Calculated properties

| formula | space group | theory | remark | me* [m_e] |
|---|---|---|---|---|
| rhombohedral HfNa2I6 | R-3 | DFT (r2SCAN) | doubtful | 1.65 |
| triclinic CsFrBr2Cl2 | P-1 | DFT (r2SCAN) | - | 1.37 |
| monoclinic ThCdBr6 | C2/m | r²SCAN+D3(BJ) | - | 0.62 |
| tetragonal ordered AlP0.8As0.2 | I-4m2 | DFT (r2SCAN) | doubtful | 0.34 |
| rhombohedral Au3Rb2CsP2 | R-3m | DFT (r2SCAN) | - | 0.35 |
| monoclinic Cu2SbAsS8 | C2 | r²SCAN+D3(BJ) | - | 0.87 |
| Rb3AgI4 | Cmmm | TASK | - | 0.58 |
| monoclinic CuScSSe | C2/m | HISS | doubtful | 0.84 |
| tetragonal BeMgSi2As4 | I-4 | rMS-RPBEl | - | 0.39 |
| hexagonal CdCaAsH | P63mc | DFT (LDA) | - | 0.18 |
| monoclinic SnGeSi4 | Cm | DFT (r2SCAN) | doubtful | 0.26 |
| rhombohedral CaAg2GeCl6 | R3 | hybrid DFT (HSE06) | - | 1.81 |
| triclinic PbSnMg2PAs3 | P1 | optB86b-vdW | doubtful: the gap is so narrow that the bands may be inverted | 0.03 |
| tetragonal CuRbCs4O2S | P4/mmm | hybrid DFT (HSE06) | - | 0.54 |
| monoclinic Cd3Mg2Se2S3 | Cm | WC | - | 0.15 |
| tetragonal CdSr2O3 | I4/mmm | LDA (VWN) | - | 0.31 |
| monoclinic HfKO3 | C2/m | vdW-DF-cx | doubtful | 2.28 |
| tetragonal AlGaIn2Sb4 | I-4 | MS-B86bl | doubtful: the gap is so narrow that the bands may be inverted | 0.02 |
| Pb2TeI2 | R-3m | AK13 | - | 0.55 |
| monoclinic SrH2PbO2BrCl | Cm | HSE03 | - | 0.76 |
| orthorhombic ordered W0.25Mo0.75Te2 | Imm2 | r²SCAN+rVV10 | doubtful | 0.50 |
| Cs2LiAlH6 | P-3m1 | DFT-PBEsol | - | 0.43 |
| CaGa2Sb2O7 | R32 | DFT (r2SCAN) | - | 0.90 |
| orthorhombic AgNaS | Cmme | TM | doubtful: it relaxed to a cell whose proportions differ from the given one's by over 8% | 0.37 |
| rhombohedral SrBaNBr | R3m | LAK | - | 0.70 |
| orthorhombic IrCuGeS4 | Imma | DFT (r2SCAN) | - | 0.43 |
| rhombohedral ScCdAsS | R3m | r²SCAN-L | - | 0.27 |
| TiRhAs | F-43m | DFT (r2SCAN) | - | 0.62 |
| monoclinic AlScPAs | Cm | DFT (LDA) | - | 1.77 |
| YCd2PO6 | R-3 | DFT-PBEsol | - | 0.33 |
| KTlS | P3m1 | DFT-PBEsol | - | 0.28 |
| Ca4BiTe2I | I4/mmm | DFT (LDA) | doubtful | 0.29 |